Simulation summary

Task: estimate the r²SCAN+rVV10 on rev-vdW-DF2 geometries result for an ordered monolayer of the phosphonic acid C12H27O3P (R-PO(OH)2 → RPO3H* + ½ H2, R = dodecyl) on bare Cu(111) substrate (remark: not checked against measurements; a small difference, which magnifies errors).
Answer: reaction energy per additional molecule as coverage goes from 3.64 to 4.55 nm⁻² (negative if favourable) -2.4 eV and reaction energy per additional molecule as coverage goes from 4.55 to 5.21 nm⁻² (negative if favourable) -2.7 eV

Task: estimate the rev-vdW-DF2//r²SCAN+rVV10 result for an inhibitor layer of octylphosphonic acid (bound by OctPO3H2 → PC8H18O3* + ½ H2) on bare Mo(110) (1.54 nm² cell) (remark: r2SCAN+rVV10 missed its lab check on layers' densities and losses).
Answer: coverage-dependent reaction energy per added molecule (0 to 0.7 molecules per nm²) -3.20 eV, coverage-dependent reaction energy per added molecule (0.7 to 1.3 molecules per nm²) -3.15 eV, coverage-dependent reaction energy per added molecule (1.3 to 2 molecules per nm²) -2.89 eV, coverage-dependent reaction energy per added molecule (2 to 2.6 molecules per nm²) -2.87 eV, coverage-dependent reaction energy per added molecule (2.6 to 3.3 molecules per nm²) -3.33 eV and coverage-dependent reaction energy per added molecule (3.3 to 3.9 molecules per nm²) -3.55 eV

Q: What does HSE06-D3(BJ)//r²SCAN+rVV10 give for an inhibitor layer of imidazole (bound by imidazole → C3H3N2* + H*, opening a bond of the surface) on a-Si<sub>3</sub>N<sub>4</sub> with 4.3 NH<sub>2</sub>/nm² and 4.3 NH/nm² (1.16 nm² of surface per supercell) (remark: r2SCAN+rVV10 missed its lab check on layers' densities and losses; one more molecule would fit; one patch of a glass that a learned potential made; sensitive to the site; the slab has a lower form; this layer may not form)?
A: The coverage-dependent reaction energy per added molecule (0.9 to 1.7 molecules per nm²) is -1.25 eV and the coverage-dependent reaction energy per added molecule (1.7 to 2.6 molecules per nm²) is -0.23 eV.

Q: What does BEEF-vdW on rev-vdW-DF2 geometries give for an ordered monolayer of the carboxylic acid C13H10O2 (R-COOH → RCOO* + H*, R = biphenyl-4-yl, H* on a surface anion) on pristine (-111) facet of monoclinic-phase HfO<sub>2</sub> (remark: not checked against measurements; a small difference, which magnifies errors)?
A: The reaction energy per additional molecule as coverage goes from 2.29 to 4.58 nm⁻² (negative if favourable) is -1.6 eV.